Within GGA-PBE, tetragonal barium aluminum tantalum oxide (Ba2AlTaO6) in P4/mmm is found to have an average volume per atom of 13.1 Å3/atom.